Calculated properties

La5IrSe4 (I4/m) | r2SCAN meta-GGA | ρ_calc: 6.96 g cm⁻³ | energy relative to competing phases: 10 meV per atom | cohesive energy (E_coh): 5.66 eV/atom | density of states at the Fermi energy: 0.88 per eV per atom